DFT results

[DFT-r2SCAN] Rb₃InH₆ (rubidium indium hydride) (Cmc2₁, No. 36): energy separation between the two highest valence bands = 0.02 eV
[r²SCAN+rVV10 shifted to the HSE06 gap] Sn₄OSe₃ (Pmn2₁, No. 31): n_a(589 nm) = 4.22, index of refraction for b-polarized light (589 nm) = 4.10, RI at 589 nm (along c) = 3.96
[DFT-r2SCAN] La6Sb4O12Se3 (Fd-3m): pressure derivative of the band gap = -20.9 meV/GPa, calculated ∂E_g/∂(ln V) = 1.87 eV, calculated hydrostatic deformation potential of the lowest direct gap (dE/d ln V) = 1.87 eV, bulk modulus under hydrostatic loading = 89.3 GPa
[DFT-r2SCAN] BiRuO₄ (bismuth ruthenium oxide) (Cmcm, No. 63): pressure derivative of the band gap = 0.4 meV/GPa, calculated ∂E_g/∂(ln V) = -0.05 eV, calculated hydrostatic deformation potential of the lowest direct gap (dE/d ln V) = -0.06 eV, normalized volume derivative of the magnetic moment, (V/M)(dM/dV) = 0.07, bulk modulus under hydrostatic loading = 127 GPa
[DFT-r2SCAN] DyCu2Ge2 (I4/mmm): unscreened plasma energy of the conduction electrons = 4.84 eV, minimum unscreened plasma energy over polarizations = 4.61 eV, lowest plasmon energy = 16.25 eV, plasmonic figure of merit −ε′/ε″ at 633 nm = 0.10, total solar absorptance of an opaque surface = 45 %, luminous transmittance T_lum for a 10 nm thin film = 31 %
[DFT-r2SCAN] Y₄SnC₂Bi (P-6m2, No. 187): interband contribution to ε_2 at 0.5 eV = 7.5, interband contribution to ε_2 at 0.75 eV = 28, interband contribution to ε_2 at 1 eV = 9.8, interband contribution to ε_2 at 1.25 eV = 16, interband contribution to ε_2 at 1.5 eV = 19, interband contribution to ε_2 at 2 eV = 14
[DFT-r2SCAN] NaAcRuH₆ (sodium actinium ruthenium hydride) (P3m1, No. 156): average partial charge on sodium by Bader partitioning = 0.84 e, average partial charge on actinium by Bader partitioning = 2.03 e, average partial charge on ruthenium by Bader partitioning = 0.17 e, average partial charge on hydrogen by Bader partitioning = -0.51 e
[DFT-r2SCAN] intermetallic LaCu₁₁Al (C2/m, No. 12): DOS at the Fermi level = 0.33 per eV per atom